Within r²SCAN+rVV10, tetrakis(dimethylamido)hafnium adsorbed on (0001) face of beta-Si$_{3}$N$_{4}$ with a mixed termination of 6.0 Cl and 6.0 NH per square nanometre (1.50 nm² supercell) is found to have a shortest distance from the molecule's H to the surface's Cl of 2.81 Å and a net Bader charge of the adsorbed molecule of 0.01 e.